Simulation summary

| compound | space group | functional | mean atomic volume [Å³ per atom] |
|---|---|---|---|
| In<sub>5</sub>AlSb<sub>3</sub>As<sub>3</sub> | P3m1, trigonal | PET-OMat-S (machine-learned potential) | 31.9 |
| AuNi<sub>2</sub>Zn | I-4m2, tetragonal | WC | 12.6 |
| Ba2AlTaO6 | Fm-3m | r²SCAN | 12.7 |
| Li<sub>2</sub>MgCdBiSb | Pmm2, orthorhombic | r²SCAN+D3(BJ) | 24.9 |